Relaxed structures from a DFT study of P on C's site next to vanadium (V, which isn't a vacancy) on Si's site in SiC (P63mc); 4H polytype, on the quasi-cubic site of C and the quasi-cubic site of Si

They can include metastable forms, forms that only their symmetry keeps from distorting, and reference structures, such as a clean host or a free molecule. Many lattices were held, and may come from another functional. Learned potentials proposed many of the starting structures, and made any amorphous part.

A supercell with the defect (79 C, 1 P, 79 Si and 1 V atoms, charge +1, net moment 1 μB), relaxed in HSE06:
160
Lattice="-6.1558 10.6622 0 7.6948 -2.6655 -10.0772 -12.3116 -5.3311 0" pbc="T T T"
Si -6.17 -5.283 -10.074
P -10.781 2.672 -8.417
C -6.182 -5.286 -8.187
C -3.046 -5.282 -8.189
C -7.697 -2.664 -8.19
C -4.619 -2.661 -8.189
C 1.516 -2.661 -8.185
C 4.558 -2.666 -8.191
C -1.534 -2.642 -8.185
C -9.21 -0.04 -8.189
C -6.15 0 -8.188
C -3.075 -0.004 -8.183
C 0.002 0.006 -8.185
C 3.073 0 -8.184
C -1.541 2.644 -8.185
C -7.638 2.669 -8.188
C -4.595 2.665 -8.189
C 1.539 2.665 -8.184
C -6.155 5.333 -8.188
C -3.084 5.327 -8.19
C -0.027 5.282 -8.192
Si -0.011 -3.552 -7.558
Si -6.171 -3.524 -7.554
Si -3.063 -3.517 -7.559
Si -7.678 -0.91 -7.556
Si -4.615 -0.888 -7.56
Si -1.531 -0.876 -7.55
Si 1.53 -0.885 -7.553
Si 4.607 -0.885 -7.554
Si -6.115 1.776 -7.556
Si -3.074 1.767 -7.556
Si 0.002 1.772 -7.552
Si 3.077 1.778 -7.558
Si -7.685 4.449 -7.551
Si -4.619 4.439 -7.558
Si -1.561 4.408 -7.561
Si 1.539 4.435 -7.554
Si -3.121 7.103 -7.56
Si -4.614 -6.023 -7.514
Si -9.066 1.685 -7.52
Si -0.172 7.008 -7.516
C -7.69 -6.224 -5.665
C -9.232 -3.553 -5.664
C -6.16 -3.55 -5.66
C -3.082 -3.549 -5.666
C -10.774 -0.882 -5.664
C -7.694 -0.89 -5.661
C -4.621 -0.891 -5.665
C -12.331 1.766 -5.652
C -9.218 1.771 -5.654
C -6.15 1.776 -5.661
C -3.079 1.775 -5.661
C -7.696 4.443 -5.659
C -4.619 4.441 -5.663
C -1.544 4.439 -5.667
C -10.773 4.463 -5.65
C -6.161 7.107 -5.664
C -3.082 7.104 -5.669
C -1.534 -0.883 -5.643
C 1.535 -0.886 -5.646
C 0.001 1.773 -5.644
Si -9.224 -5.331 -5.05
Si -10.773 2.667 -5.062
Si -4.615 7.99 -5.05
Si -6.162 -5.321 -5.028
Si -10.767 -2.657 -5.049
Si -7.695 -2.663 -5.034
Si -4.619 -2.663 -5.038
Si -1.544 -2.669 -5.047
Si -9.23 -0.007 -5.03
Si -6.156 0 -5.038
Si -3.087 -0.001 -5.049
Si 0.003 0.001 -5.011
Si -7.681 2.671 -5.029
Si -4.614 2.667 -5.036
Si -1.543 2.669 -5.048
Si -9.225 5.341 -5.029
Si -6.154 5.332 -5.038
Si -3.081 5.329 -5.042
Si -0.005 5.32 -5.03
Si -1.551 7.998 -5.031
C -9.207 -5.339 -3.171
C -10.765 -2.643 -3.167
C -6.162 -0.002 -3.15
C -3.1 -0.008 -3.161
C -10.773 2.663 -3.168
C -1.542 2.683 -3.162
C -3.075 5.33 -3.154
C -7.711 7.979 -3.166
C -4.598 7.98 -3.171
C -7.694 -2.666 -3.145
C -4.619 -2.668 -3.149
C -12.313 -0.002 -3.147
C -9.233 0.005 -3.148
C -13.85 2.664 -3.148
C -7.692 2.667 -3.146
C -4.617 2.665 -3.146
C -12.306 5.33 -3.147
C -9.234 5.326 -3.147
C -6.154 5.33 -3.148
C 0.008 -0.004 -3.046
Si -1.61 0.927 -2.567
Si -10.683 -4.396 -2.547
Si -7.678 -4.441 -2.516
Si -12.307 -1.774 -2.521
Si -9.223 -1.764 -2.515
Si -6.156 -1.776 -2.517
Si -3.083 -1.784 -2.523
Si -13.85 0.888 -2.519
Si -10.772 0.891 -2.523
Si -7.695 0.893 -2.518
Si -4.635 0.89 -2.518
Si -9.235 3.549 -2.523
Si -15.384 3.552 -2.523
Si -12.307 3.553 -2.523
Si -6.155 3.556 -2.515
Si -3.085 3.564 -2.519
Si -10.768 6.218 -2.518
Si -7.698 6.205 -2.517
Si -4.61 6.21 -2.521
Si -6.152 8.789 -2.549
C -10.629 -4.364 -0.684
V -0.049 0.027 -0.65
C -1.689 0.973 -0.66
C -6.153 8.73 -0.686
C -12.308 -1.775 -0.625
C -6.155 -1.775 -0.621
C -9.218 -1.75 -0.621
C -13.849 0.889 -0.624
C -10.774 0.891 -0.626
C -7.699 0.898 -0.624
C -4.648 0.889 -0.623
C -9.237 3.545 -0.626
C -15.385 3.554 -0.626
C -12.305 3.553 -0.625
C -6.157 3.556 -0.62
C -3.091 3.572 -0.624
C -13.82 6.22 -0.623
C -10.762 6.216 -0.623
C -7.705 6.196 -0.623
C -4.609 6.205 -0.626
C -9.235 8.881 -0.626
Si -7.691 -2.664 -0.002
Si -10.75 -2.639 -0.004
Si -15.389 0.005 -0.001
Si -12.311 0.007 -0.004
Si -9.232 0.017 -0.001
Si -6.178 0.001 0
Si -3.135 -0.012 0
Si -16.911 2.643 -0.004
Si -13.844 2.665 -0.004
Si -10.772 2.661 0
Si -7.696 2.668 -0.001
Si -4.625 2.666 0.001
Si -15.353 5.332 -0.004
Si -12.295 5.328 -0.003
Si -9.237 5.314 -0.001
Si -6.156 5.327 -0.001
Si -10.779 7.99 -0.003
Si -7.71 7.964 -0.006
